Calculated properties

LAK on r2SCAN geometries predicts that an O atom (bonded to 3 In; 3.39 Å from the defect) at an O vacancy with one H 3.2 Å away (charge -1; as H on metal; the missing O was bonded to 2 In, 1 Ga and 1 Zn; the metals nearest to the vacant site are Ga at 1.5 Å, In at 1.9 Å, In at 2.1 Å, Ga at 3.7 Å and In at 3.8 Å) in amorphous oxide with a metal composition of In:Ga:Zn = 4:1:1 (remark: such values missed their lab check; a learned potential made the glass; it may ionize in a larger cell; metals trap two of the electrons, and in HSE06 such forms are almost never as stable as charge +1; includes a lasting rearrangement of the glass) has a quadrupole coupling C_Q of ¹⁷O of 4.93 MHz. r²SCAN gives an O atom (bonded to 1 Ga and 3 Zn; to 3 Zn without the defect; 2.57 Å from the defect) at an O vacancy with one H 2.8 Å away (charge -1; as H on metal; the missing O was bonded to 1 Ga and 2 Zn; the metals nearest to the vacant site are Zn at 1.5 Å, Ga at 1.6 Å, Zn at 1.9 Å, Zn at 3.2 Å and Zn at 3.5 Å) in non-crystalline Ga-Zn oxide of metal composition Ga:Zn = 1:5 (remark: such values missed their lab check; a learned potential made the glass; metals trap two of the electrons, and in HSE06 such forms are almost never as stable as charge +1; the sign means little, as η is near 1) a quadrupole coupling C_Q of ¹⁷O of 2.35 MHz and a field-gradient asymmetry η of 0.93.